{"compound": "gas-phase protolysis Pt(CH3)(NH2)(cod) + NH3 → Pt(NH2)2(cod) + CH4", "system": "cod: 1,5-cyclooctadiene", "method": "r2SCAN-D4//ωB97X-D3(BJ)", "remark": "the same calculation in ωB97M-V missed its lab check on transition metals' reaction enthalpies", "reaction enthalpy at 298 K [kJ/mol]": -8.8}
{"compound": "product complex for the gas-phase abstraction reaction InF3 + GeH3 → InF2 + GeH3F", "system": "doublet spin state", "method": "ωB97X-D3(BJ)", "entropy at 298 K and 1 bar relative to the separated reactants [J/(mol K)]": -131.6, "total Hirshfeld charge on the first reactant's atoms [e]": -0.33, "net spin population on the first reactant's atoms": 0.99}
{"compound": "Mo2C", "space_group": "No. 60", "system": "Bi on the Mo site, Δμi ≤ 0 and vacancy E_f ≥ 0 as the only bounds on the rich limits, no limits from other compounds", "method": "RPBE on r2SCAN geometries", "remark": "not checked against measurements", "solution energy (Mo-rich, Bi from bulk Bi) [eV]": 5.28, "solution energy (C-rich, Bi from bulk Bi) [eV]": 5.00}
{"compound": "α-Al2O3", "space_group": "No. 167", "system": "Hf–Hf complex (Hf_Al–Hf_Al), q = -1, S = 1/2, approximately Ci symmetry", "method": "r2SCAN on HSE06 geometries", "net spin on all the Al atoms [electrons]": 0.04, "net spin on all the Hf atoms [electrons]": 0.63, "net spin on all the O atoms [electrons]": 0.33}
{"compound": "α-In2Se3-type Ga2S2Se QL, atomic order S-Ga-S-Ga-Se (bottom first)", "system": "reversed state with the fourfold cation uppermost, in-plane lattice held at the polar value, polar state having the fourfold cation beneath", "method": "r2SCAN+rVV10", "remark": "not checked against measurements", "energy relative to the polar form [meV per 5-atom cell]": 29.50, "electrostatic potential step (vacuum above minus below) [V]": 1.712}
{"compound": "amorphous LaAlO3 network", "system": "reaction Al-O + CH3OH → Al-OCH3 + H-O of one molecule with one Al-O bond, one representative 1.81 Å bond forming angles of 94°, 97° and 158° at O, with 4 O ligands on the attacked Al and 2 Al and 2 La on the leaving O", "method": "r2SCAN on r2SCAN+rVV10 geometries", "remark": "the same calculation in r2SCAN+rVV10 missed its lab check on reaction energies; a learned potential made the glass; other bonds change too; the search is unsure in glasses with a metal; the attacked bond doesn't fully break", "reaction energy (from the free gas and the empty glass, negative if favourable) [eV]": 2.33}
{"compound": "interstitial H in amorphous In-Si-O with an In/Si atomic ratio of 14/1", "system": "averaged over sites", "method": "HSE", "remark": "a learned potential made the glass; not checked against measurements; in r2SCAN it would probably ionise first at some sites", "lowest single-hop barrier (charge -1, H moves among the metals) [eV]": 0.82}
{"compound": "m-ZrO2", "system": "Co on the Zr site, charge +1, spin 2, about C1 symmetry, nucleus: O with 1 Co at 1.73 Å and 2 Zr at 2.25 to 2.26 Å, 1.73 Å from the atom with the most spin", "method": "r2SCAN on HSE06 geometries", "remark": "a lower, rearranged state exists; the ground state is unsure", "quadrupole coupling eQVzz/h of ¹⁷O [MHz]": -3.46, "net spin on the atom (in its Voronoi cell) [electrons]": 0.379}
{"compound": "the reaction BF* → B* + F* on Rh(100)", "method": "harmonic transition-state theory on rev-vdW-DF2", "remark": "this method missed its lab check on barriers", "log10 of the forward rate constant in s⁻¹ (200 °C)": -5.3, "log10 of the forward rate constant in s⁻¹ (300 °C)": -2.1, "log10 of the forward rate constant in s⁻¹ (400 °C)": 0.1, "log10 of the backward rate constant in s⁻¹ (300 °C, per site at unit coverages)": 6.3}
{"compound": "2H-MoTe2", "space_group": "P63/mmc", "system": "Ni on Mo's site", "method": "r2SCAN+rVV10 with HSE06 band edges", "remark": "such peaks were too low in GaN; this method missed its lab check on levels", "emission peak if radiative (electron capture at charge +1) [eV]": 0.69}
{"compound": "zinc blende Si0.5Ge0.5", "system": "Tc on the Si site, an ordered alloy, charge 0, spin 1/2, about D2d symmetry, nucleus: Si with 4 Ge at 2.40 Å, 7.85 Å from the atom with the most spin, mean of 8 alike", "method": "HSE", "remark": "the isotropic part lacks core polarization", "principal ²⁹Si hyperfine value (smallest in size) [MHz]": 0.52, "principal ²⁹Si hyperfine value (middle in size) [MHz]": 0.53, "principal ²⁹Si hyperfine value (largest in size) [MHz]": 0.98}
{"compound": "reaction Ir(MeCp)(chd)* → Ir(cyclo[C(CH2)CHCHCHCH])(chd)* + H* on Ir(211) precovered with 7.7 NH per nm²", "system": "1.82 nm² cell, chd: 1,3-cyclohexadiene", "method": "rev-vdW-DF2", "remark": "this method missed its lab check on clean surfaces' barriers; it binds differently on the clean surface", "energy of the transition state less that on the clean surface, both relative to the gas [eV]": 2.67}